LDA run on cubic Ge1 In1 Mg1 [F-43m, No. 216] finished: D(E) averaged from about 0.2 eV below to about 0.2 eV above EF = 0.594 states/eV per atom, mean magnitude of the group velocity on the Fermi surface = 8.196 10⁵ m/s, second-order elastic constant C11 = 50.04 GPa, second-order elastic constant C12 = 49.69 GPa, second-order elastic constant C44 = -16.65 GPa
PBEsol run on hexagonal N1 Zr1 [P6_3/mmc, No. 194] finished: D(E) averaged from about 0.2 eV below to about 0.2 eV above EF = 0.274 states/eV per atom
LDA run on trigonal Ge1 Si1 Sn2 [P3m1, No. 156], +1% strain applied along the [0001] axis finished: D(E) averaged from about 0.2 eV below to about 0.2 eV above EF = 0.231 states/eV per atom, uniaxial stress σ (positive in tension) = 1.029 GPa
PBEsol run on CuGaSn [I4mm] finished: D(E) averaged from about 0.2 eV below to about 0.2 eV above EF = 0.392 states/eV per atom, mean magnitude of the group velocity on the Fermi surface = 11.44 10⁵ m/s